hexagonal molybdenum phosphide, under biaxial strain of -1.6% in the (0001) plane / PET-MAD-S 1.6 (machine-learned potential) / elastic strain energy 8.134 meV/atom / ⟨σ$_∥$⟩ (tension positive) -5.653 GPa
Y2CoZn4Pb4 (space group Pmm2), -1% biaxial strain in the (010) plane / LDA / near-Fermi-level density of states (DOS, window half-width ≈ 0.4 eV) 0.500 states/eV per atom
Sc4InN5 (space group Immm), +2.4% uniaxial strain along [001], other dimensions held / GGA-PBEsol / conduction-band effective mass 0.30 m₀
In2Al2BN5 (space group R3m), at 6 GPa / GGA-PBE / cell parameter a 3.160 Å / unit-cell parameter c 39.49 Å / ρ 5.316 g/cm³ / average nearest-neighbor distance ⟨d$_{NN}$⟩ 1.826 Å / shortest bond length from N to its first coordination sphere 1.467 Å / longest N bond length in the first coordination shell 2.138 Å
Cr3SnP (space group P-421m) / MACE-MPA-0 (machine-learned potential) (remark: without LO-TO splitting) / highest phonon wavenumber at q = 0 (without LO–TO splitting) 345 1/cm
Sn3Ge5 (space group Pm), -0.5% biaxial strain in the (001) plane / GGA-PBE / near-Fermi-level density of states (DOS, window half-width ≈ 0.2 eV) 0.107 states/eV per atom
Al2PAs (space group P3m1) / LDA / cell volume per atom 21 Å^3/atom
rock-salt BaS (space group Fm-3m), +1% biaxial strain in the (001) plane / r²SCAN (remark: doubtful) / conduction-band effective mass 0.44 m₀